Compound & Symmetry & Theory & Enthalpy of formation [eV/atom] \\
\hline
BaYZrPdAu & Cmcm & r2SCAN & -0.56 \\